Simulation summary

wurtzite-type AlN with calcium substituted on 8.33% and titanium on 8.33% of the cation sites, (0001) film at -3% biaxial strain, one quasi-random Al40Ca4Ti4N48 cell, uniform polarization reversal through the layered hexagonal structure; LDA (remark: not checked against measurements); transition-state energy for polarization switching, relative to the initial polar state 580.0 meV per formula unit; reaction energy of polarization switching, E_final − E_initial, without dopant rearrangement 12.6 meV per formula unit; switched charge density along c divided by two (P_s) 143.4 μC cm⁻²